| Crystal | Symmetry | System | Functional | Remark | net magnetization [μ_B/atom] |
|---|---|---|---|---|---|
| Ga2CrAlO6 | #146 | - | DFT-PBEsol | - | 0.3 |
| TiCo2Ge | Fm-3m | (110) surface, 6.1 Å film | DFT-r2SCAN | doubtful | 0.3 |